Q: What does DFT (r2SCAN) give for AlSnS2 (space group R-3m)?
A: The optical absorption per unit volume of a small spherical particle in water between 400 and 700 nm is 29 μm²/μm³ and the optical absorption per unit volume of a small spherical particle in water between 700 and 1350 nm is 10 μm²/μm³.